Computed values

With DLPNO-CCSD(T)/CBS//B3LYP-D4 plus ωB97M-V/SMD solvation, we obtain for the silicon nitride wet-etch step in which aqueous H3O⁺ breaks the Si-N bond of the model cluster Si(NH2)2(OH)-NHSiH3 by acid hydrolysis (1 further explicit water, etchant at 1 mol/L, associative path) (remark: this method missed its lab check; probably overstates the barrier, as another protonated group would leave first; with so few waters the barrier may be far off; ωB97M-V's Si-N barriers are far below those from measured etch rates) a Gibbs energy barrier at 25 °C (largest rise from the reactants or any minimum reached first) of 103.7 kJ/mol and a log10 of the Eyring rate per bond in s⁻¹ (25 °C, 1 mol/L of etchant) of -5.4.
Calculations on the breaking of the Sc-O bond in a cluster model of Sc2O3, Sc(OH)2(H2O)-OSc(OH)2(H2O), on reaction with H3PO4 in the aqueous phase (3 further explicit waters, etchant at 1 mol/L, a path on which the metal first binds the new group) with LC-ωPBE-D3(BJ)/SMD//B3LYP-D4 (remark: this method missed its lab check; the metal has fewer neighbors than in many solids, so may react far more easily than its film; the metal may hold too few waters; ωB97M-V's barriers on metals are below measured ones; forms with a further bridge, which can be much lower, were left out) yield a Gibbs energy barrier at 25 °C (largest rise from the reactants or any minimum reached first, even off the path) of 47.0 kJ/mol and a log10 of the Eyring rate per bond in s⁻¹ (25 °C, 1 mol/L of etchant) of 4.6.
Calculations on the aqueous cleavage of the Si-F bond of Si(OH)3-F by OH⁻ (1 further explicit water, etchant at 1 mol/L, associative path) with LC-ωPBE-D3(BJ)/SMD//B3LYP-D4 (remark: this method missed its lab check; with so few waters the barrier may be far off) yield a Gibbs energy barrier at 25 °C (largest rise from the reactants or any minimum reached first) of 47.5 kJ/mol and a log10 of the Eyring rate per bond in s⁻¹ (25 °C, 1 mol/L of etchant) of 4.5.
With ωB97M-V/SMD//B3LYP-D4, we obtain for water-induced Nb–O bond scission in aqueous NbO(OH)2-ONbO(OH)2 (a molecular model of Nb2O5) (3 further explicit waters, in pure water, hydrolysis) (remark: this method missed its lab check; the metal has fewer neighbors than in many solids, so may react far more easily than its film; the metal may hold too few waters; ωB97M-V's barriers on metals are below measured ones; forms with a further bridge, which can be much lower, were left out) a Gibbs energy barrier at 25 °C (largest rise from the reactants or any minimum reached first) of 42.4 kJ/mol and a log10 of the Eyring rate per bond in s⁻¹ (25 °C, in pure water) of 5.4.
With LC-ωPBE-D3(BJ)/SMD//B3LYP-D4, we obtain for aqueous-phase rupture of the Si-H bond of the Si model Si(SiH3)F2-H by F⁻ accompanied by NH4⁺ (3 further explicit waters, etchant at 1 mol/L, its parts already together, an alternative to the lowest path found, associative path) (remark: this method missed its lab check; rough, as a constrained structure stands in for a saddle) a Gibbs energy barrier at 25 °C (largest rise from the reactants or any minimum reached first) of 96.4 kJ/mol.
With ωB97M-V/SMD//B3LYP-D4, we obtain for the aqueous-phase reaction in which peroxyacetic acid oxidizes the Si–H bond of the silicon model cluster SiH(SiH3)(OH)–H (3 further explicit waters, etchant at 1 mol/L, multistep oxidation) (remark: this method missed its lab check) a Gibbs energy barrier at 25 °C (largest rise from the reactants or any minimum reached first) of 98.2 kJ/mol, a log10 of the Eyring rate per bond in s⁻¹ (25 °C, 1 mol/L of etchant) of -4.4 and a log10 of the second-order Eyring rate constant per bond in L mol⁻¹ s⁻¹ (25 °C, dilute limit) of -4.4.
With ωB97M-V/C-PCM//B3LYP-D4, we obtain for the aqueous cleavage of the Si-O bond of SiF-O at a bridgehead of the cage Si(OSiH2O)3SiH (a cluster model of SiO2) by HF2⁻ (3 further explicit waters, etchant at 1 mol/L, an alternative to the lowest path found, associative path) (remark: this method missed its lab check) a Gibbs energy barrier at 25 °C (largest rise from the reactants or any minimum reached first) of 49.3 kJ/mol.
Calculations on the aqueous cleavage of the Si-O bond of Si-OH at a bridgehead of the cage Si(OSiH2O)3SiH (a cluster model of SiO2) by water (3 further explicit waters, in pure water, associative path) with ωB97M-V/SMD//B3LYP-D4 (remark: this method missed its lab check) yield a Gibbs energy barrier at 25 °C (largest rise from the reactants or any minimum reached first) of 85.9 kJ/mol and a log10 of the Eyring rate per bond in s⁻¹ (25 °C, in pure water) of -2.3.
With PBE0-D3(BJ)/SMD//B3LYP-D4, we obtain for aqueous Si-N scission of Si(NH2)F2-N(SiH3)2 (SiN cluster model) by 2 HF (3 further explicit waters, etchant at 1 mol/L, its parts already together, an alternative to the lowest path found, associative path) (remark: this method missed its lab check; rough, as a constrained structure stands in for a saddle; ωB97M-V's Si-N barriers are far below those from measured etch rates) a Gibbs energy barrier at 25 °C (largest rise from the reactants or any minimum reached first) of 41.8 kJ/mol.
Calculations on Ge-Si bond oxidation in an aqueous medium with ClO⁻ as the oxidant (SiGe represented by a GeH2(OH)-SiH3 cluster) (3 further explicit waters, etchant at 1 mol/L, multistep oxidation) with ωB97M-V/C-PCM//B3LYP-D4 (remark: this method missed its lab check; only the oxidant's O transfer was searched, and its Cl transfer may be much faster; ωB97M-V's barriers for Ge and SiGe are far above those from measured etch rates) yield a Gibbs energy barrier at 25 °C (largest rise from the reactants or any minimum reached first) of 39.0 kJ/mol and a log10 of the Eyring rate per bond in s⁻¹ (25 °C, 1 mol/L of etchant) of 6.0.
With DLPNO-CCSD(T)/CBS//B3LYP-D4 plus ωB97M-V/SMD solvation, we obtain for the aqueous cleavage of the Si-H bond of SiH(NH2)2-H (a cluster model of hydrogen-rich nitride or polysilazane) by HF2⁻ (3 further explicit waters, etchant at 1 mol/L, associative path) (remark: this method missed its lab check; probably overstates the barrier, as another protonated group would leave first) a Gibbs energy barrier at 25 °C (largest rise from the reactants or any minimum reached first) of 97.8 kJ/mol and a log10 of the Eyring rate per bond in s⁻¹ (25 °C, 1 mol/L of etchant) of -4.3.
Calculations on the aqueous oxidation of the Si-Si bond of SiH2(NH2)-SiH3 (a cluster model of silicon-rich nitride) by HO2⁻ (3 further explicit waters, etchant at 1 mol/L, an alternative to the lowest path found, multistep oxidation) with r2SCAN-D4/SMD//B3LYP-D4 (remark: this method missed its lab check) yield a Gibbs energy barrier at 25 °C (largest rise from the reactants or any minimum reached first) of 37.9 kJ/mol.
With PBE0-D3(BJ)/SMD//B3LYP-D4, we obtain for Si-Si bond cleavage in SiH2(SiH3)-SiH3 (a cluster model of silicon) by F⁻ in aqueous solution (4 further explicit waters, etchant at 1 mol/L, associative path) (remark: this method missed its lab check) a Gibbs energy barrier at 25 °C (largest rise from the reactants or any minimum reached first) of 111.5 kJ/mol and a log10 of the Eyring rate per bond in s⁻¹ (25 °C, 1 mol/L of etchant) of -6.7.
Calculations on aqueous Si–Si hydrolysis of the silicon model cluster Si(SiH3)(OH)2–SiH3 (4 further explicit waters, in pure water, an alternative to the lowest path found, associative path) with LC-ωPBE-D3(BJ)/SMD//B3LYP-D4 (remark: this method missed its lab check) yield a Gibbs energy barrier at 25 °C (largest rise from the reactants or any minimum reached first) of 102.8 kJ/mol.
With PBE0-D3(BJ)/SMD//B3LYP-D4, we obtain for the aqueous oxidation of the Ge-H bond of Ge(GeH3)3-H (a cluster model of germanium) by H2O2 with F⁻ (3 further explicit waters, etchant at 1 mol/L, its parts already together, one-step oxidation) (remark: this method missed its lab check; B3LYP-D4 and ωB97M-V disagree, so the saddle may be misplaced; ωB97M-V's barriers for Ge and SiGe are far above those from measured etch rates) a Gibbs energy barrier at 25 °C (largest rise from the reactants or any minimum reached first) of 124.7 kJ/mol and a log10 of the Eyring rate per bond in s⁻¹ (25 °C, 1 mol/L of preassociated etchant) of -9.1.
Calculations on the aqueous cleavage of the Ti-N bond of Ti(OH)3-NH2 (a cluster model of the oxidised surface of a nitride of Ti) by HO2⁻ (keeping its O-O bond) (3 further explicit waters, etchant at 1 mol/L, an alternative to the lowest path found, a path on which the metal first binds the new group) with ωB97M-V/C-PCM//B3LYP-D4 (remark: this method missed its lab check; the metal has fewer neighbors than in many solids, so may react far more easily than its film; the metal may hold too few waters; ωB97M-V's barriers on metals are below measured ones) yield a Gibbs energy barrier at 25 °C (largest rise from the reactants or any minimum reached first) of 27.4 kJ/mol.
Calculations on the aqueous etch step in which HF and H3O⁺ together break the Si-O bond of the Ga-silicate cluster Si(OH)3-OGa(OH)2(H2O) (3 further explicit waters, etchant at 1 mol/L, its parts already together, associative path) with PBE0-D3(BJ)/SMD//B3LYP-D4 (remark: this method missed its lab check; the metal has fewer neighbors than in many solids, so may react far more easily than its film; the metal may hold too few waters; forms with a further bridge, which can be much lower, were left out) yield a Gibbs energy barrier at 25 °C (largest rise from the reactants or any minimum reached first) of 50.9 kJ/mol and a log10 of the Eyring rate per bond in s⁻¹ (25 °C, 1 mol/L of preassociated etchant) of 3.9.
With ωB97M-V/C-PCM//B3LYP-D4, we obtain for the cleavage of the Si-N bond in Si(OH)3-NHSi(NH2)3 (a Si3N4 model cluster) by aqueous F⁻ (3 further explicit waters, etchant at 1 mol/L, associative path) (remark: this method missed its lab check; ωB97M-V's Si-N barriers are far below those from measured etch rates) a Gibbs energy barrier at 25 °C (largest rise from the reactants or any minimum reached first) of 70.1 kJ/mol and a log10 of the Eyring rate per bond in s⁻¹ (25 °C, 1 mol/L of etchant) of 0.5.
With ωB97M-V/C-PCM//B3LYP-D4, we obtain for H3O⁺-driven hydrolytic Si–C bond breaking in aqueous solution for Si(OH)3–C6H5, a cluster model of an unexposed or plasma-treated low-k film (3 further explicit waters, etchant at 1 mol/L, direct path with no adduct) (remark: this method missed its lab check; probably too high, as the hydronium must stay beside the bond) a Gibbs energy barrier at 25 °C (largest rise from the reactants or any minimum reached first) of 127.0 kJ/mol and a log10 of the Eyring rate per bond in s⁻¹ (25 °C, 1 mol/L of etchant) of -9.5.
With ωB97M-V/SMD//B3LYP-D4, we obtain for water-induced Ti–O bond scission in aqueous Ti(OH)3-OTi(OH)3 (a molecular model of TiO2) (6 further explicit waters, in pure water, hydrolysis) (remark: this method missed its lab check; the metal has fewer neighbors than in many solids, so may react far more easily than its film; the metal may hold too few waters; ωB97M-V's barriers on metals are below measured ones; forms with a further bridge, which can be much lower, were left out) a Gibbs energy barrier at 25 °C (largest rise from the reactants or any minimum reached first) of 33.4 kJ/mol and a log10 of the Eyring rate per bond in s⁻¹ (25 °C, in pure water) of 7.0.
Calculations on the wet-etch step in which H2O2 cleaves the In-N bond of InCl2(H2O)-NHIn(OH)2(H2O), a cluster representing InN, in water without breaking its own O-O bond (3 further explicit waters, etchant at 1 mol/L, a path on which the metal first binds the new group) with r2SCAN-D4/SMD//B3LYP-D4 (remark: this method missed its lab check; the metal has fewer neighbors than in many solids, so may react far more easily than its film; the metal may hold too few waters; ωB97M-V's barriers on metals are below measured ones; forms with a further bridge, which can be much lower, were left out) yield a Gibbs energy barrier at 25 °C (largest rise from the reactants or any minimum reached first) of 59.0 kJ/mol and a log10 of the Eyring rate per bond in s⁻¹ (25 °C, 1 mol/L of etchant) of 2.5.
Calculations on Si–C scission (cluster: Si(CH3)(OH)2-CH3, model for: low-k OSG, etchant: aq. OH⁻) (3 further explicit waters, etchant at 1 mol/L, associative path) with r2SCAN-D4/SMD//B3LYP-D4 (remark: this method missed its lab check; B3LYP-D4 and ωB97M-V disagree, so the saddle may be misplaced) yield a Gibbs energy barrier at 25 °C (largest rise from the reactants or any minimum reached first) of 136.9 kJ/mol and a log10 of the Eyring rate per bond in s⁻¹ (25 °C, 1 mol/L of etchant) of -11.2.
With r2SCAN-D4/SMD//B3LYP-D4, we obtain for NH4⁺-assisted Si–Ge cleavage by aqueous HF2⁻ in the SiH(GeH3)(OH)-GeH3 model of SiGe (3 further explicit waters, etchant at 1 mol/L, its parts already together, associative path) (remark: this method missed its lab check; ωB97M-V's barriers for Ge and SiGe are far above those from measured etch rates) a Gibbs energy barrier at 25 °C (largest rise from the reactants or any minimum reached first) of 52.5 kJ/mol and a log10 of the Eyring rate per bond in s⁻¹ (25 °C, 1 mol/L of preassociated etchant) of 3.6.
Calculations on the aqueous oxidation of the Si-H bond of Si(OH)-H on an edge of a ten-atom cage cut from silicon and capped with H, as on a (100) face (a cluster model of silicon) by peracetic acid with HF (3 further explicit waters, etchant at 1 mol/L, its parts already together, an alternative to the lowest path found, one-step oxidation) with PBE0-D3(BJ)/SMD//B3LYP-D4 (remark: this method missed its lab check) yield a Gibbs energy barrier at 25 °C (largest rise from the reactants or any minimum reached first) of 88.0 kJ/mol.
With r2SCAN-D4/SMD//B3LYP-D4, we obtain for Ge-Sn bond oxidation in an aqueous medium with HO2⁻ as the oxidant (GeSn represented by a GeF3-SnH3 cluster) (3 further explicit waters, etchant at 1 mol/L, an alternative to the lowest path found, multistep oxidation) (remark: this method missed its lab check; rough, as a constrained structure stands in for a saddle) a Gibbs energy barrier at 25 °C (largest rise from the reactants or any minimum reached first) of 57.9 kJ/mol.
Calculations on the aqueous oxidation of the Si-H bond of Si(CH3)3-H (a cluster model of hydrogen-rich SiC or SiCO) by HO2⁻ (3 further explicit waters, etchant at 1 mol/L, a second alternative to the lowest path found, multistep oxidation) with LC-ωPBE-D3(BJ)/SMD//B3LYP-D4 (remark: this method missed its lab check) yield a Gibbs energy barrier at 25 °C (largest rise from the reactants or any minimum reached first) of 137.6 kJ/mol.
Calculations on the aqueous cleavage of the Sc-N bond of ScF2(H2O)-NHSc(OH)2(H2O) (a cluster model of ScN) by HF (3 further explicit waters, etchant at 1 mol/L, a path on which the metal first binds the new group) with ωB97M-V/C-PCM//B3LYP-D4 (remark: this method missed its lab check; the metal has fewer neighbors than in many solids, so may react far more easily than its film; the metal may hold too few waters; ωB97M-V's barriers on metals are below measured ones; forms with a further bridge, which can be much lower, were left out) yield a Gibbs energy barrier at 25 °C (largest rise from the reactants or any minimum reached first) of 57.8 kJ/mol and a log10 of the Eyring rate per bond in s⁻¹ (25 °C, 1 mol/L of etchant) of 2.7.
With PBE0-D3(BJ)/SMD//B3LYP-D4, we obtain for wet-chemical Si-Si bond oxidation by aqueous peracetic acid in a Si(OH)3-SiH2F cluster representing silicon (3 further explicit waters, etchant at 1 mol/L, multistep oxidation) (remark: this method missed its lab check; a lower path may exist) a Gibbs energy barrier at 25 °C (largest rise from the reactants or any minimum reached first) of 47.6 kJ/mol and a log10 of the Eyring rate per bond in s⁻¹ (25 °C, 1 mol/L of etchant) of 4.5.
Calculations on the breaking of the Si-N bond in a cluster model of SiCN, SiF3-NHCH3, on reaction with HF in the aqueous phase (3 further explicit waters, etchant at 1 mol/L, an alternative to the lowest path found, associative path) with PBE0-D3(BJ)/SMD//B3LYP-D4 (remark: this method missed its lab check; rough, as a constrained structure stands in for a saddle; ωB97M-V's Si-N barriers are far below those from measured etch rates) yield a Gibbs energy barrier at 25 °C (largest rise from the reactants or any minimum reached first) of 75.1 kJ/mol.
With ωB97M-V/C-PCM//B3LYP-D4, we obtain for the aqueous cleavage of the Si-H bond of Si(OH)-H on an edge of a ten-atom cage cut from silicon and capped with H, as on a (100) face (a cluster model of silicon) by OH⁻ with N(CH3)4⁺ (3 further explicit waters, etchant at 1 mol/L, its parts already together, associative path) (remark: this method missed its lab check) a Gibbs energy barrier at 25 °C (largest rise from the reactants or any minimum reached first) of 50.8 kJ/mol and a log10 of the Eyring rate per bond in s⁻¹ (25 °C, 1 mol/L of preassociated etchant) of 3.9.
With LC-ωPBE-D3(BJ)/SMD//B3LYP-D4, we obtain for the Si-O bond-breaking step in wet etching of a silylated oxide or low-k film by aqueous OH⁻ (cluster model Si(CH2Cl)(CH3)2-OSiH3) (3 further explicit waters, etchant at 1 mol/L, associative path) (remark: this method missed its lab check) a Gibbs energy barrier at 25 °C (largest rise from the reactants or any minimum reached first) of 73.5 kJ/mol and a log10 of the Eyring rate per bond in s⁻¹ (25 °C, 1 mol/L of etchant) of -0.1.
Calculations on the aqueous cleavage of the Ge-Si bond of Ge(OH)-Si at a corner of a ten-atom cage cut from silicon and capped with H, as on a (111) face, with Si elsewhere (a cluster model of SiGe) by F⁻ (3 further explicit waters, etchant at 1 mol/L, direct path with no adduct) with PBE0-D3(BJ)/SMD//B3LYP-D4 (remark: this method missed its lab check; ωB97M-V's barriers for Ge and SiGe are far above those from measured etch rates) yield a Gibbs energy barrier at 25 °C (largest rise from the reactants or any minimum reached first) of 146.6 kJ/mol and a log10 of the Eyring rate per bond in s⁻¹ (25 °C, 1 mol/L of etchant) of -12.9.